Cl transfer to the surface (SiH3Cl* → SiH3* + Cl*) on the Si-terminated (112) slab of tetragonal WSi2 with a preadsorbed F layer of 16.9 atoms nm⁻², lateral cell area: 1.24 nm² by RPBE//rev-vdW-DF2 (remark: not checked against measurements; the surface itself rearranges; the layer rearranges into a higher form than its reference, and a lower one may exist; the layer has a lower arrangement that the search missed; may include a further rebuilding of the surface) → surface reaction energy ΔE, each adsorbate in its own cell 1.75 eV
clean NiSi(010) (Pnma setting, b the shortest axis), surface Si atom (bonded to 6 Ni, and to Nb of the adsorbate; 1.5 Å below the adsorbate-free surface's top heavy atom) beside reacted NbCl5 (split into Cl3Nb (on Ni and Si), Cl (on Si) and Cl (on Ni and Si)), at a coverage of 0.89/nm² by r²SCAN+rVV10 (remark: the thin slab distorts; the surface is metastable, as it has a lower form; other products may be lower) → shortest Si–Ni bond length 2.28 Å, longest Si–Ni bond length 2.62 Å, Si(surface)-Nb(adsorbate) bond distance 2.49 Å
gaseous CF2ClBr, name: bromochlorodifluoromethane by binary-encounter-Bethe (BEB) theory on Hartree-Fock orbitals with an ωB97M-V threshold (remark: this method missed its lab check) → peak total electron-impact ionisation cross-section 9.53 Å²
rutile (TiO2), palladium at the titanium position (Pd_Ti), charge -1, spin 1/2, about D2h symmetry, nucleus: Pd with 6 O at 2.02 to 2.11 Å, part of the defect and with the most spin by HSE06 → Voronoi spin population of the atom 0.635 electrons, s-orbital spin population in the atom's PAW sphere 0.001 electrons, l = 1 component of the spin population in the atom's PAW sphere -0.002 electrons, d contribution to the site's PAW-sphere spin magnetisation 0.636 electrons
amorphous In-Ga-Zn oxide (In:Ga:Zn = 2:3:1), O atom (bonded to 1 In and 2 Ga at 1.81 to 2.17 Å), defect-free, quenched sample 5 by r2SCAN (remark: such values missed their lab check; a learned potential made the glass) → nuclear quadrupole coupling constant C_Q of ¹⁷O 5.90 MHz, quadrupolar asymmetry 0.19
reaction Rh(CH2CHCHCH2)(Cp)* → Rh(Cp)* + CH2CHCHCH2* on Rh(111) by RPBE//rev-vdW-DF2 (remark: an adsorbate's ring lies on the surface, and has nearly left its metal; DFT didn't follow the whole path) → forward activation barrier from the adsorbed reactant 0.57 eV
amorphous indium gallium zinc oxide with an atomic ratio of In:Ga:Zn = 1:4:1, Zn atom (bonded to 4 O; 3.89 Å from the defect) at an O vacancy (charge +2; the missing O was bonded to 1 In and 2 Ga; nearest metals Ga at 2.6 Å, In at 2.6 Å, Ga at 2.8 Å, Ga at 3.0 Å and Ga at 3.2 Å) by r2SCAN (remark: such values missed their lab check; a learned potential made the glass) → C_Q (e²qQ/h) of ⁶⁷Zn 29.3 MHz, quadrupolar asymmetry 0.42
gaseous Se(NH2)(NEt2), name: amido(diethylamido)selenium by G0W0@ωB97X-D3(BJ)//ωB97X-D3(BJ) → EB of occupied level 1 (numbered from the HOMO, degenerate levels grouped) 8.5 eV, EB of occupied level 2 (numbered from the HOMO, degenerate levels grouped) 8.8 eV, EB of occupied level 3 (numbered from the HOMO, degenerate levels grouped) 10.4 eV, EB of occupied level 4 (numbered from the HOMO, degenerate levels grouped) 11.6 eV, EB of occupied level 5 (numbered from the HOMO, degenerate levels grouped) 12.3 eV, EB of occupied level 6 (numbered from the HOMO, degenerate levels grouped) 12.5 eV